{"formula": "Cl-covered Si(001)-2×1", "case": "reaction H2(g) + Cl* → H* + HCl(g) (exchange with a surface group; the two bonds swap partners) at a surface Ge atom next to Si, 2.36 nm² cell", "xc": "r2SCAN+rVV10", "zero-point vibrational energy (ZPVE) correction to the adsorption energy of the reactant before it reacts [eV]": 0.04}
{"formula": "Mo(CO)₂⁺ + PF₃ + 2e⁻ channel in electron ionization of gas-phase Mo(CO)₂(PF₃)", "xc": "r2SCAN-D4//ωB97X-D3(BJ)", "remark": "not checked against measurements", "thermodynamic threshold energy at 0 K [eV]": 9.85}
{"formula": "hydroxylated α-Al₂O₃(0001) with 15.3 bridging OH/nm²", "case": "reaction O-H* + O-ZnEt* → (O)2Zn* + C2H6 (later ligand exchange; following O-H* + ZnEt2 → O-ZnEt* + C2H6; the grafted Zn is bonded to one O and two OH of the surface), 1.37 nm² surface cell", "xc": "r2SCAN+rVV10", "remark": "this method missed its lab check on barriers", "ΔE‡ [eV]": 1.36, "reverse barrier from the adsorbed products [eV]": 1.27}
{"formula": "ZnInGaO₄ (IGZO)", "sg": "R3m, no. 160", "case": "silicon substitutional on gallium, ordered structure, +1 charge state", "xc": "HSE", "on-site force constant of Si along the softest direction [eV/Å²]": 19.1, "on-site IFC of Si (intermediate axis) [eV/Å²]": 36.2, "on-site IFC of Si (stiffest axis) [eV/Å²]": 36.2}
{"formula": "SiH₂N(CH₃)₂* -> SiHN(CH₃)₂* + H* on IrSi(011) with Si termination, in the b < a < c setting", "xc": "r2SCAN+rVV10//rev-vdW-DF2", "remark": "the same calculation in rev-vdW-DF2 missed its lab check", "ETS − EIS, with the adsorbed reactant as initial state [eV]": 0.54}
{"formula": "dehydrated amorphous SiO₂ with 1.4 free OH groups per nm² and strained, exposed Si atoms", "case": "reaction Ru(tmm)(CO)3 → Ru(tmm)(CO)2* + CO (Ru(tmm)(CO)3 = tricarbonyl(trimethylenemethane)ruthenium) at a full inhibitor layer of aniline (bound by aniline → C6H6N* + H*; 1.4 per nm²), 1.45 nm² supercell", "xc": "r2SCAN+rVV10", "remark": "not checked against measurements; an unconfirmed saddle; one patch of a glass that a learned potential made; the slab has a lower form", "ETS relative to the separated reactants [eV]": 1.14, "ΔE‡ (from the adsorbed state) [eV]": 1.82, "ETS(inhibited) − ETS(uninhibited), each at its best site [eV]": 0.00}
{"formula": "Si(100)-(2×1), with one H on each dimer atom", "case": "surface Si atom (bonded to H and 2 Si, and to Ga of the adsorbate; 0.1 Å above the adsorbate-free surface's top heavy atom) beside reacted GaCl3 (inserted into a surface Si-Si bond), coverage 0.85 per nm²", "xc": "PBEsol ΔSCF on r2SCAN+rVV10 geometries", "remark": "its lab check passed, but had no case like this; other products may be lower", "BE(Si 2p3/2) relative to E_vac of the surface prior to adsorption (single-line experimental calibration) [eV]": 104.11, "silicon 2p3/2 core-electron binding energy shift (ΔCEBE) from the same level in the substrate [eV]": 0.12}
{"formula": "O-site vacancy in 1:2 In:Ga amorphous oxide (cation atomic ratio)", "case": "180-atom model no. 1", "xc": "DD-PBE0 + transition-state theory with r2SCAN prefactors", "remark": "a learned potential made the glass; not checked against measurements; a lower path may be missing", "diffusion activation energy of the defect (charge state +2, 100–400 °C) [eV]": 1.42, "log₁₀(D₀ / cm² s⁻¹) for charge state +2, 100–400 °C": 0.3}
{"formula": "amorphous HfSiO4", "case": "reaction Si-O + H2O → Si-OH + H-O of one molecule with one Si-O bond, at one 1.59 Å bond picked for a low transition state, with the attacked Si bonded to 4 O, and the leaving O to 1 Si and 1 Hf at an angle of 117° to the bond", "xc": "r2SCAN+rVV10", "remark": "a learned potential made the glass; the attacked bond doesn't fully break", "calculated gamma-point energy gap of the simulation cell at the TS geometry [eV]": 4.90, "calculated product-state energy gap of the cell at the Gamma point [eV]": 4.81}
{"formula": "the reaction Al(EtCp)(CH3)2* → Al(EtCp)(CH3)* + CH3* on Al-terminated RuAl(100)", "xc": "optB88-vdW//rev-vdW-DF2", "remark": "the same calculation in rev-vdW-DF2 missed its lab check", "ETS − EIS, with the adsorbed reactant as initial state [eV]": 0.92, "apparent activation barrier, referenced to the gas-phase reactant [eV]": -0.91}
{"formula": "H adatom on freestanding monolayer 1T-SnS₂", "xc": "dielectric-dependent range-separated hybrid r2SCAN", "remark": "such values missed their lab check", "(+1/0) defect level above the top of the valence band [eV]": 2.46, "(+1/0) defect level below the bottom of the conduction band [eV]": 1.12, "charge-state transition energy E(+1/0) on the absolute vacuum scale [eV]": -5.56, "(0/-1) defect level above the top of the valence band [eV]": 3.00, "(0/-1) defect level below the bottom of the conduction band [eV]": 0.58, "charge-state transition energy E(0/-1) on the absolute vacuum scale [eV]": -5.02}
{"formula": "Ge–O scission by OH⁻(aq) in the GeF₃-OSiH₃ cluster representing the oxide of SiGe", "case": "3 extra explicit H2O, [etchant] = 1 M, associative pathway", "xc": "LC-ωPBE-D3(BJ)/SMD//B3LYP-D4", "remark": "this method missed its lab check; no saddle was found, so a constrained structure stands in for it; in ωB97M-V/SMD it lies below a neighboring minimum, so is no barrier from that side", "free energy of TS1 (Ge–O formation with H transfer) relative to the isolated reactants at 25 °C [kJ mol⁻¹]": 38.5}
{"formula": "a-Si₃N₄ surface bearing 4.3 NH₂ groups and 4.3 NH groups per nm²", "case": "triethylaluminium adsorbed, 1.16 nm² supercell", "xc": "rev-vdW-DF2//r2SCAN+rVV10", "remark": "not checked against measurements; one patch of a glass that a learned potential made; the slab has a lower form", "molecular adsorption energy (negative if bound) [eV]": -1.62}
{"formula": "ordered Hf₀.₅Zr₀.₅O₂", "sg": "Cmmm, no. 65", "case": "titanium substitutional on hafnium", "xc": "HSE", "remark": "this method missed its lab check on levels", "full width at half maximum of the emission band at 300 K for hole capture at charge -1 [eV]": 0.74}
{"formula": "the gas-phase reaction SiH(NMe2)3 + HF → SiHF(NMe2)2 + HNMe2", "xc": "PBE0-D3(BJ)", "absolute value of the TS imaginary frequency [cm^-1]": 267, "TS F-H bond distance (cleaving bond) [Å]": 1.298, "TS Si-N bond distance (cleaving bond) [Å]": 1.862, "r‡(N···H), forming [Å]": 1.132, "r‡(Si···F), forming [Å]": 2.467}
{"formula": "dissociation of adsorbed BH₂Cl into adsorbed BH₂ and Cl on Ru(0001)", "xc": "RPBE//rev-vdW-DF2", "remark": "not checked against measurements", "energy of reaction with all species adsorbed separately [eV]": -0.30}
{"formula": "monoclinic zirconium oxide", "case": "oxygen self-interstitial neighboring a hydrogen interstitial, lowest-energy configuration for each charge state", "xc": "HSE", "remark": "the pair may not be bound; not checked against measurements", "Ω_rel for q = -3 with EF at the valence-band maximum [Å^3]": 6.7, "charge-state -3 relaxation volume, Fermi level pinned to the conduction band edge [Å^3]": 8.4, "change in formation energy per unit tensile biaxial strain in the (001) plane for charge state -3 with the Fermi level at the valence band maximum [meV/%]": -146, "first derivative of the defect formation energy with respect to tensile strain, [100] uniaxial stress, q = -3, Fermi level pinned at the top of the valence band [meV/%]": -102}
{"formula": "4H-carborundum", "sg": "P6₃mc, no. 186", "case": "silicon vacancy neighboring a phosphorus substitutional on silicon, 4H polytype, charge -2, spin 1/2, on the hexagonal site of Si and the quasi-cubic site of Si, about C1 symmetry, nucleus: Si with 4 C at 1.83 to 1.91 Å, 1.83 Å from the atom with the most spin, the higher in isotropic coupling's size of 2 such", "xc": "PBEsol on HSE06 geometries", "remark": "the isotropic part lacks core polarization", "²⁹Si a_iso [MHz]": 19.4, "axial component b of the ²⁹Si hyperfine tensor (A∥ = a + 2b) [MHz]": 0.70}
{"formula": "encounter complex in the gas-phase protolytic reaction of Rh(CH₂CHCH₂)₃ with HCOOH yielding Rh(CH₂CHCH₂)₂(HCOO) and CH₃CHCH₂", "case": "calculated as a singlet", "xc": "ωB97X-D3(BJ)", "r_H–C (bond formed during the reaction) [Å]": 2.41, "H–C Mayer BO (bond made in the reaction)": 0.03}
{"formula": "TiSi2", "sg": "Fddd", "case": "0.2 at.% excess Ti, with a the shortest axis and c the longest", "xc": "r2SCAN + transition-state theory with r2SCAN vibrations", "remark": "this method missed its lab check on diffusion in compounds; leaves out a mechanism that could be faster; a lower path may exist", "diffusion activation energy Q in the a direction at 300 °C for net transport of entire formula units (not tracer diffusion) [eV]": 3.27, "log10 of the mass-transport (not tracer) diffusion coefficient of whole formula units in cm²/s at 100 °C along the a axis": -45.8, "log10 of the mass-transport (not tracer) diffusion coefficient of whole formula units in cm²/s at 300 °C along the a axis": -30.4, "log10 of the mass-transport (not tracer) diffusion coefficient of whole formula units in cm²/s at 400 °C along the a axis": -26.1, "D0,a(formula unit), net transport, not tracer [cm²/s]": 0.02, "activation volume ΔV* of the net-transport diffusion coefficient of complete formula units along a (not a tracer coefficient) [atomic volumes]": 0.52}
{"formula": "Al", "sg": "Fm-3m", "case": "W-N pair (W on Al's site and interstitial N), 108-site supercell, 4.29 Å apart, sharing 1 host neighbour, N beside 4 Al", "xc": "r²SCAN", "change in total relaxation volume on association of the two defects [Å^3]": 0.4, "largest shift in position of any host atom [Å]": 0.16, "W Bader charge [e]": -4.03, "nearest W–Al separation [Å]": 2.69, "displacement of W from the ideal lattice site [Å]": 0.01, "N Bader charge [e]": -2.47}
{"formula": "interstitial nitrogen in an m-HfO₂(010) stack contacted on both sides by W(110) electrodes", "case": "interface 1, 1.3 Å from the electrode's surface plane, 9.4×10¹³ /cm²", "xc": "LAK", "remark": "one site in one model; only its sign was checked against measurements", "shift in electron barrier height (positive if the EWF increases) [eV]": 0.12}
{"formula": "wurtzite aluminium nitride", "case": "nitrogen–aluminum divacancy, charge +1, spin 1/2, about C1 symmetry, nucleus: Al with 4 N at 1.87 to 1.89 Å, 1.88 Å from the atom with the most spin", "xc": "DD-PBE0 on HSE06 geometries", "remark": "the isotropic part lacks core polarization", "a_iso(²⁷Al) [MHz]": -25.4, "axial hyperfine coupling constant b of ²⁷Al with A∥ = a + 2b [MHz]": 1.74}
{"formula": "pristine W(110)", "case": "(cyclopentadienyl)tris(dimethylamido)hafnium adsorbed on a full inhibitor layer of ethanol (bound by EtOH → C2H5O* + ½ H2; 6.7 per nm²), 1.48 nm² supercell", "xc": "transition-state theory on optB88-vdW//r2SCAN+rVV10", "remark": "not checked against measurements; with estimated vibrations", "Arrhenius activation energy for molecular desorption (250 °C) [eV]": 0.86, "log10(k_des/s⁻¹) for molecular desorption at 150 °C": 8.9, "log10(k_des/s⁻¹) for molecular desorption at 250 °C": 10.9, "log10(k_des/s⁻¹) for molecular desorption at 350 °C": 12.2}